Simulation summary

| crystal | space group | case | theory | remark | result |
|---|---|---|---|---|---|
| InS | - | sheet, two layers, turned 180°, S over a hollow | PBE+D3(BJ) | - | calculated energy gap 1.34 eV |
| tetragonal HfZrPd₂Sn₂ | P4̄m2 | superlattice period 1 + 1 | GGA-PBEsol | - | crystallographic density Dx 9.592 g/cc; average nearest-neighbor distance 2.722 Å; lattice parameter a 4.450 Å; c-axis lattice parameter 6.294 Å; mean bond length at the Zr site for 4-fold coordination 2.735 Å; mean bond length at the Hf site for 4-fold coordination 2.716 Å |
| monoclinic Mg₂Zn₂S₃Se | Cm | superlattice period 4 + 4 | GGA-PBE | doubtful | hole eff. mass (directional harmonic avg.) 0.549 m_0 |
| monoclinic RbLaHfZrO₆ | Cm | superlattice period 1 + 1 | SevenNet-0 (machine-learned potential) | - | heat of formation -3.23 eV atom⁻¹ |
| rhombohedral ordered KCl₀.₅Br₀.₅ | R3̄m | - | GGA-PBE | - | me* 0.42 m_0 |
| cubic FeMo | Pm3̄m | superlattice period 1 + 1 | MACE-MPA-0 (machine-learned potential) | - | V/N 13.4 Å³ per atom |
| tetragonal In₂GaSb₃ | I4̄m2 | - | PET-OMat-S (machine-learned potential) | - | V/N 34.3 Å³ per atom |
| monoclinic Al₂AsPS₄Se₄ | P2 | superlattice period 1 + 1 | DFT-LDA | - | me* 0.67 m_0 |